crystal & symmetry & functional & remark & enthalpy of formation [eV atom⁻¹] \\
\hline
tetragonal ordered GaP$_{0.5}$Sb$_{0.5}$ & I-42d & PET-OMat-S (machine-learned potential) & - & -0.25 \\
triclinic silver(II) trifluoromethanesulfonate (AgC$_{2}$S$_{2}$O$_{6}$F$_{6}$) & P-1 & HSE06+D3(BJ) & doubtful: it includes the strain energy of another functional's geometry & -1.30 \\
monoclinic Br$_{2}$ClRb & Cm & DFT (r2SCAN) & doubtful: it includes the strain energy of another functional's geometry & -1.20 \\
triclinic Mo$_{2}$N$_{4}$Na$_{8}$O$_{3}$S & P1 & DFT (PBEsol) & - & -1.02 \\
Ti2TaNbC4 & P4mm & DFT (PBEsol) & - & -0.83 \\
rhombohedral InIr$_{4}$O$_{14}$Y$_{3}$ & R-3m & hybrid DFT (HSE06) & - & -1.87 \\
orthorhombic Hf$_{2}$Si$_{3}$Zr$_{4}$ & Amm2 & r2SCAN+SOC & - & -0.79 \\
triclinic Au$_{2}$Bi$_{2}$Ge & P-1 & SevenNet-l3i5 (machine-learned potential) & - & 0.01 \\
tetragonal AgIn$_{4}$Zr$_{5}$ & P4/mmm & DFT (r2SCAN) & - & -0.36 \\
Au5Cu2 & C2/c & r2SCAN+SOC & doubtful: it includes the strain energy of another functional's geometry & -0.02 \\
orthorhombic CaGe$_{4}$MgO$_{10}$ & Pmc2$_{1}$ & r2SCAN+rVV10 & doubtful: it includes the strain energy of another functional's geometry & -2.27 \\
Cd2Zn4S2TeSe3 & C2 & DFT (r2SCAN) & - & -0.62 \\
TiAlN & I-4m2 & DFT (r2SCAN) & - & -0.86 \\
wurtzite-stannite CdGeLi$_{2}$S$_{4}$ & - & SevenNet-l3i5 (machine-learned potential) & - & -0.87 \\
tetragonal GaMoO$_{4}$ & I4$_{1}$md & hybrid DFT (HSE06) & doubtful: it includes the strain energy of another functional's geometry & -1.91 \\
triclinic Cu$_{3}$Na$_{3}$P$_{2}$Se$_{8}$ & P1 & DFT (r2SCAN) & - & -0.53 \\
tetragonal N$_{2}$NbO$_{4}$Sr$_{2}$Ta & I4 & DFT-LDA & doubtful: it includes the strain energy of another functional's geometry & -2.69 \\
tetragonal Ca$_{3}$In$_{4}$Mg & P4/mmm & r2SCAN+D3(BJ) & - & -0.50 \\
monoclinic Al$_{2}$GeLa$_{2}$O$_{10}$Si & C2 & PBEsol+D3 & - & -3.02 \\
orthorhombic B$_{3}$NbSc & Cmcm & DFT (r2SCAN) & - & -0.88 \\
tetragonal Sr$_{4}$Te$_{5}$Y & I4/m & DFT (PBEsol) & - & -1.63 \\
Na2Cu2ZrS4 & C2/m & DFT (PBEsol) & - & -1.10 \\
Cd2ZnSSe2 & P3m1 & r2SCAN+D4 & - & -0.81 \\
Nb2Cr3C2 & C2/m & DFT-LDA & doubtful: it includes the strain energy of another functional's geometry & -0.24 \\